[PBEsol ΔSCF on r²SCAN+rVV10 geometries] MgO(100) (clean surface), surface Mg atom (bonded to 5 O, and to C of the adsorbate; level with the adsorbate-free surface's top heavy atom) beside intact adsorbed hexafluoroacetylacetone (enol), adsorbate coverage of 0.71 per nm² (remark: its lab check passed, but had no case like this; its calibration, in a metal, may not carry over; at best metastable, as a reacted form is lower; a bond of the surface opens): Mg 2p3/2 core ionization energy (relative to the vacuum level of the surface with no adsorbate, calibrated using one experimental peak) = 53.52 eV